First-principles data

Formula & Space group & Case & Theory & Computed electronic band gap [eV] \\
\hline
(10-10)-oriented hexagonal Mg$_{3}$CuAl$_{3}$Ge$_{2}$ surface & P-62m & t$_{film}$ = 17.4 Å & DFT (LDA) & 0.00 \\
orthorhombic BaSr$_{3}$SeTe$_{3}$ & Amm2 & - & HSEsol & 2.37 \\
(11-20)-oriented hexagonal V$_{4}$InC$_{2}$Sb surface & P-6m2 & t$_{film}$ = 4.6 Å & HISS & 0.00 \\
(001)-oriented orthorhombic Pd$_{8}$AuIn$_{2}$ surface & Immm & t$_{film}$ = 18.0 Å & DFT-HSE06 & 0.00 \\
(10-10)-oriented hexagonal KCoCl$_{3}$ surface & P6$_{3}$/mmc & t$_{film}$ = 17.7 Å & DFT-PBEsol & 0.00 \\
(110)-oriented tetragonal Fe$_{6}$PtPdNi$_{2}$ surface & P4mm & t$_{film}$ = 5.6 Å & HSEsol & 0.00 \\
tetragonal MgIrSn & P4/nmm & - & DFT-PBEsol & 0.00 \\
orthorhombic Ti$_{5}$Sb & Cmmm & - & DFT-HSE06 & 0.00 \\
rhombohedral Sn$_{3}$PtS$_{8}$ & R-3m & sheet, 1-layer & rev-vdW-DF2 & 1.49 \\
KNaPdSe2 & Cmc21 & (110) surface, 3.6 Å film & DFT-HSE06 & 1.64 \\
(100)-oriented tetragonal In$_{2}$GaAsSb$_{2}$ surface & I-4m2 & t$_{film}$ = 11.0 Å & DFT-r2SCAN & 0.69 \\
monoclinic SnTiNb$_{2}$S$_{8}$ & Cm & sheet, 1-layer & rVV10 & 0.00 \\